Calculated properties

HSE predicts that AgAuZnCl4 (I-4, tetragonal) (remark: doubtful: it includes the strain energy of another functional's geometry) has a ΔH_mix relative to Ag2ZnCl4 (I-4) and Au2ZnCl4 (I-4) of -1.952 meV/atom.
PET-OMat-S (machine-learned potential) predicts that Sc4GaAs5 (Imm2, orthorhombic) (on the lattice of In4GaAs5) has a lowest Γ-point phonon frequency excluding acoustic modes (imaginary reported as negative) of 36.96 1/cm.